DFT results

Q: What does HSE06 on r2SCAN geometries give for an O atom (bonded to 2 In, 1 Ga and 1 Zn; 3.04 Å from the defect) at an O vacancy (charge +2; the missing O was bonded to 2 In, 1 Ga and 1 Zn; nearest metals Ga at 2.0 Å, Zn at 2.0 Å, In at 2.2 Å, In at 2.7 Å and In at 2.8 Å) in amorphous InGaZnO4 of low density (5.53 g/cm³) (remark: such values missed their lab check; a learned potential made the glass)?
A: The ¹⁷O quadrupolar coupling constant C_Q is -2.79 MHz.

Q: What does DFT-r2SCAN give for an O atom (bonded to 1 Ga and 2 Zn; 3.76 Å from the defect) at interstitial H (charge -1; as H on metal; nearest metals Zn at 1.6 Å, Zn at 1.7 Å, Zn at 3.2 Å, Zn at 3.2 Å and Zn at 3.2 Å) in amorphous Ga-Zn oxide (Ga:Zn = 1:5) (remark: such values missed their lab check; a learned potential made the glass; usually not the lowest form at this charge)?
A: The ¹⁷O quadrupolar coupling constant C_Q is 4.66 MHz and the quadrupolar asymmetry is 0.55.

Task: estimate the DFT-r2SCAN result for an O atom (bonded to 1 In, 1 Ga and 1 Zn; 2.47 Å from the defect) at an O vacancy (charge 0; the missing O was bonded to 2 In and 2 Zn; nearest metals Zn at 1.8 Å, In at 1.9 Å, Zn at 2.2 Å, In at 2.5 Å and In at 2.9 Å) in amorphous indium gallium zinc oxide with an atomic ratio of In:Ga:Zn = 2:1:2 (remark: such values missed their lab check; a learned potential made the glass; it may ionize in a larger cell).
Answer: ¹⁷O quadrupolar coupling constant C_Q -2.51 MHz and quadrupolar asymmetry 0.82

Q: What does LAK on r2SCAN geometries give for an O atom (bonded to 1 Ga and 3 Zn; 3.84 Å from the defect) at an O vacancy (charge +2; the missing O was bonded to 2 In and 2 Zn; nearest metals Zn at 2.4 Å, In at 2.4 Å, In at 2.4 Å, Zn at 2.9 Å and Zn at 3.4 Å) in amorphous indium gallium zinc oxide with an atomic ratio of In:Ga:Zn = 1:1:4 (remark: such values missed their lab check; a learned potential made the glass)?
A: The ¹⁷O quadrupolar coupling constant C_Q is -3.72 MHz.

Task: estimate the r2SCAN with semicore states result for an O atom (bonded to 2 Ga and 2 Zn at 1.85 to 2.38 Å) in amorphous gallium zinc oxide with an atomic Ga:Zn ratio of 5:1 (defect-free, melt-quenched sample 2) (remark: such values missed their lab check; a learned potential made the glass).
Answer: ¹⁷O quadrupolar coupling constant C_Q -4.62 MHz

Task: estimate the HSE06 on r2SCAN geometries result for an O atom (bonded to 1 In, 1 Ga and 1 Zn; 3.78 Å from the defect) at an O vacancy holding one H (charge +1; as H on metal; the missing O was bonded to 3 Ga; nearest metals Ga at 1.9 Å, Ga at 2.3 Å, Ga at 2.3 Å, Zn at 2.5 Å and Ga at 3.4 Å) in amorphous indium gallium zinc oxide with an atomic ratio of In:Ga:Zn = 1:2:1 (remark: such values missed their lab check; a learned potential made the glass).
Answer: ¹⁷O quadrupolar coupling constant C_Q 6.11 MHz

Q: What does LAK on r2SCAN geometries give for an O atom (bonded to 2 Ga and 2 Zn; 3.06 Å from the defect) at interstitial H (charge -1; as a hydroxyl; nearest metals Ga at 2.3 Å, Ga at 2.4 Å, Zn at 2.6 Å, Zn at 2.6 Å and Zn at 2.6 Å) in amorphous indium gallium zinc oxide with an atomic ratio of In:Ga:Zn = 2:1:1 (remark: such values missed their lab check; a learned potential made the glass; it may ionize in a larger cell; metals trap two of the electrons, and in HSE06 such forms are almost never as stable as charge +1)?
A: The ¹⁷O quadrupolar coupling constant C_Q is 2.05 MHz.

Task: estimate the HSE06 on r2SCAN geometries result for an O atom (bonded to 1 In, 1 Ga and 2 Zn at 1.96 to 2.28 Å) in amorphous indium gallium zinc oxide with an atomic ratio of In:Ga:Zn = 1:1:2 (defect-free, melt-quenched sample 6) (remark: such values missed their lab check; a learned potential made the glass).
Answer: ¹⁷O quadrupolar coupling constant C_Q -2.75 MHz

Q: What does LAK on r2SCAN geometries give for an O atom (bonded to 1 In and 2 Ga; 3.54 Å from the defect) at interstitial H (charge -1; as a hydroxyl; nearest metals Ga at 2.4 Å, In at 2.4 Å, Zn at 2.5 Å, Zn at 2.7 Å and In at 3.1 Å) in amorphous indium gallium zinc oxide with an atomic ratio of In:Ga:Zn = 2:2:1 (remark: such values missed their lab check; a learned potential made the glass; metals trap two of the electrons, and in HSE06 such forms are almost never as stable as charge +1; includes a lasting rearrangement of the glass)?
A: The ¹⁷O quadrupolar coupling constant C_Q is 5.21 MHz.

Q: What does LAK on r2SCAN geometries give for an O atom (bonded to 2 In and 1 Ga; 3.10 Å from the defect) at an O vacancy holding one H (charge +1; as H on metal; the missing O was bonded to 1 In and 2 Ga; nearest metals Ga at 1.7 Å, In at 2.2 Å, Ga at 2.4 Å, Ga at 2.7 Å and Ga at 3.5 Å) in amorphous indium gallium oxide with an atomic In:Ga ratio of 3:1 (remark: such values missed their lab check; a learned potential made the glass)?
A: The ¹⁷O quadrupolar coupling constant C_Q is -4.42 MHz.

Task: estimate the DFT-r2SCAN result for an O atom (bonded to 2 In, 1 Ga and 1 Zn; 2.92 Å from the defect) at an O vacancy holding one H (charge -1; as H on metal; the missing O was bonded to 2 In and 2 Zn; nearest metals Zn at 1.8 Å, Zn at 1.9 Å, In at 2.1 Å, In at 2.5 Å and Zn at 3.6 Å) in amorphous In-Ga-Zn oxide (In:Ga:Zn = 4:2:3) (remark: such values missed their lab check; a learned potential made the glass; it may ionize in a larger cell; metals trap two of the electrons, and in HSE06 such forms are almost never as stable as charge +1).
Answer: ¹⁷O quadrupolar coupling constant C_Q -2.31 MHz and quadrupolar asymmetry 0.68

Q: What does DFT-r2SCAN give for an O atom (bonded to 4 In; 2.90 Å from the defect) at interstitial H (charge -1; as a hydroxyl; nearest metals Zn at 2.5 Å, In at 2.6 Å, In at 2.7 Å, In at 3.4 Å and In at 3.6 Å) in amorphous indium gallium zinc oxide with an atomic ratio of In:Ga:Zn = 10:1:1 (remark: such values missed their lab check; a learned potential made the glass; it may ionize in a larger cell; metals trap two of the electrons, and in HSE06 such forms are almost never as stable as charge +1; includes a lasting rearrangement of the glass)?
A: The ¹⁷O quadrupolar coupling constant C_Q is 1.60 MHz and the quadrupolar asymmetry is 0.13.

Task: estimate the LAK on r2SCAN geometries result for an O atom (bonded to 2 In, 1 Ga and 1 Zn; 3.27 Å from the defect) at an O vacancy holding two H (charge +2; as one H on metal and a hydroxyl; the missing O was bonded to 2 In and 1 Ga; nearest metals Ga at 1.7 Å, In at 2.1 Å, Zn at 3.2 Å, In at 3.3 Å and Zn at 3.4 Å) in amorphous indium gallium zinc oxide with an atomic ratio of In:Ga:Zn = 5:1:6 (remark: such values missed their lab check; a learned potential made the glass).
Answer: ¹⁷O quadrupolar coupling constant C_Q 3.51 MHz

Q: What does LAK on r2SCAN geometries give for an O atom (bonded to 2 In and 2 Zn at 1.94 to 2.18 Å) (the lower in coupling of 2 such) in amorphous indium zinc oxide with an atomic In:Zn ratio of 1:1 (defect-free, melt-quenched sample 2) (remark: such values missed their lab check; a learned potential made the glass)?
A: The ¹⁷O quadrupolar coupling constant C_Q is -3.81 MHz.

Task: estimate the DFT-r2SCAN result for an O atom (bonded to 3 In at 2.05 to 2.18 Å) in amorphous indium gallium zinc oxide with an atomic ratio of In:Ga:Zn = 4:1:1 (defect-free, melt-quenched sample 3) (remark: such values missed their lab check; a learned potential made the glass).
Answer: ¹⁷O quadrupolar coupling constant C_Q 3.44 MHz and quadrupolar asymmetry 0.54

Q: What does HSE06 on r2SCAN geometries give for an O atom (bonded to 1 In, 1 Ga and 1 Zn; 3.81 Å from the defect) at interstitial H (charge -1; as a hydroxyl; nearest metals Ga at 2.4 Å, In at 2.7 Å, In at 2.8 Å, Ga at 3.1 Å and Zn at 3.4 Å) in amorphous indium gallium zinc oxide with an atomic ratio of In:Ga:Zn = 1:3:2 (remark: such values missed their lab check; a learned potential made the glass; metals trap two of the electrons, and in HSE06 such forms are almost never as stable as charge +1)?
A: The ¹⁷O quadrupolar coupling constant C_Q is 5.42 MHz.